First-principles data

Q: What does DFT-LDA give for a N substitutional on O (next to 3 Cd and 3 Mg) in Mg<sub>2</sub>CdO<sub>3</sub> in P-3m1 (1-in-12 replacement) (remark: doubtful: it includes the strain energy of another functional's geometry)?
A: The substitution energy E<sub>sub</sub> is 5.05 eV.

Task: estimate the PET-MAD-S 1.6 (machine-learned potential) result for an In substitutional on Sn in Au<sub>2</sub>ZnSnTe<sub>4</sub> in I-42m (1-in-4 replacement).
Answer: substitution energy E<sub>sub</sub> -0.69 eV

Q: What does MACE-MPA-0 (machine-learned potential) give for a Pd substitutional on Pt in PtHg<sub>4</sub> in Im-3m (1-in-5 replacement)?
A: The substitution energy E<sub>sub</sub> is -0.04 eV.

Q: What does PET-OMAD-S (machine-learned potential) give for a N substitutional on C in niobium carbide in I4/mmm (doped at 1 in 16, biaxially strained by +1.6% in the (001) plane)?
A: The substitution energy E<sub>sub</sub> is -1.37 eV.

Q: What does DFT (PBEsol) give for an Ag substitutional on Ni in Fe<sub>3</sub>Ni in Fm-3m (1-in-8 replacement)?
A: The substitution energy E<sub>sub</sub> is 1.56 eV.

Q: What does DFT-LDA give for Hg substituting for Al (3-fold site) in Al2NP in P3m1 (1 in 18)?
A: The substitution energy E<sub>sub</sub> is 1.94 eV.

Task: estimate the PBE+D3(BJ) result for Mo substituting for Nb in SbNbS4 in P3m1 (1 in 4).
Answer: substitution energy E<sub>sub</sub> 1.19 eV

Q: What does PET-OMat-S (machine-learned potential) give for Ga substituting for Cd in CdPtF6 in R-3 (1 in 4)?
A: The substitution energy E<sub>sub</sub> is -0.38 eV.